Computed values

## hydrogenated amorphous silicon carbide (SiC:H) with 42% H (modelled as Si40C44H60), one HF molecule, at one cell's lowest site, centred 2.5 Å from the nearest atom of the undisturbed glass, closest contact H to C 1.87 Å
rev-vdW-DF2 on r2SCAN+rVV10 geometries results
remark: not checked against measurements; the glass is a bond-switching model
E_sol (vs. free gas, < 0 if bound): -0.40 eV

## La_i in amorphous Al2SiO5, charge +3, Fermi level at mid-gap, mean over cells' lowest sites
r2SCAN+rVV10 on r2SCAN geometries results
remark: not checked against measurements; a learned potential made the glass
solution energy with respect to elemental bulk La: -4.22 eV
formation energy with μ_La set to the energy of an isolated La atom: -8.44 eV

## OsAl (Pm-3m), interstitial H, most stable site, H next to 2 Os and 2 Al, H taken from H2 gas
PBEsol on rescaled r2SCAN geometries results
remark: not checked against measurements
heat of solution without zero-point correction: 0.44 eV
heat of solution with the ZPE correction calculated in r2SCAN: 0.56 eV

## RuAl (Pm-3m), Mo atom occupying an Al lattice site
PBEsol on r2SCAN geometries results
remark: not checked against measurements
solution energy of Mo relative to bulk Mo and bulk Al: 0.64 eV

## single Ir impurity atom in fluorosilicate glass (FSG) (SiOF) with 7% F, charge +2, Fermi level at mid-gap, mean over cells' lowest sites
DFT-r2SCAN results
remark: not checked against measurements; the glass is a bond-switching model
solution energy with respect to elemental bulk Ir: 7.92 eV
formation energy with μ_Ir set to the energy of an isolated Ir atom: 0.82 eV

## Ti2N (P4_2/mnm), Ge atom occupying a Ti lattice site, rich limits set by the pure elements or spontaneous vacancies, ignoring other compounds
RPBE on r2SCAN geometries results
remark: not checked against measurements
dissolution energy of Ge from bulk Ge (Ti-rich): 3.45 eV
dissolution energy of Ge from bulk Ge (N-rich): 1.67 eV

## amorphous SiOₓ with x = 1.75 (modelled as Si40O70), one Ar atom, at one cell's lowest site, centred 3.25 Å from the nearest atom of the undisturbed glass, closest contact Ar to O 3.28 Å
rev-vdW-DF2 on r2SCAN+rVV10 geometries results
remark: not checked against measurements; the glass is a bond-switching model
E_sol (vs. free gas, < 0 if bound): -0.22 eV

## Zn_i in amorphous InGaZnO4, charge +2, Fermi level at mid-gap, mean over cells' lowest sites
PBEsol on r2SCAN geometries results
remark: not checked against measurements; a learned potential made the glass
solution energy with respect to elemental bulk Zn: -2.56 eV
formation energy with μ_Zn set to the energy of an isolated Zn atom: -4.14 eV

## NiSi (Pnma), Pt interstitial defect
optB86b-vdW on r2SCAN geometries results
remark: not checked against measurements; it pushes an atom of Ni off its site
Pt defect formation energy (reference: elemental bulk Pt): 0.49 eV

## Ru_i in amorphous HfSiO4, charge -1, Fermi level at mid-gap, mean over cells' lowest sites
PBEsol on r2SCAN geometries results
remark: not checked against measurements; a learned potential made the glass
solution energy with respect to elemental bulk Ru: 4.77 eV
formation energy with μ_Ru set to the energy of an isolated Ru atom: -2.99 eV

## Al3Sc (Pm-3m), B bound to the Sc vacancy, B next to 4 Al and 1 Sc, including the vacancy's formation, B taken from B2H6 with release of H2, removed Sc referred to the pure element
PBEsol on rescaled r2SCAN geometries results
remark: not checked against measurements; a site further from the vacancy may bind it more
heat of solution without zero-point correction: 4.09 eV
heat of solution with the ZPE correction calculated in r2SCAN: 3.75 eV

## an extra Ru atom in borosilicate glass with four B to 15 Si, charge +1, Fermi level at mid-gap, mean over cells' lowest sites
HSE06 on r2SCAN geometries results
remark: not checked against measurements; the glass is a bond-switching model
formation energy with μ_Ru set to the energy of an isolated Ru atom: -1.34 eV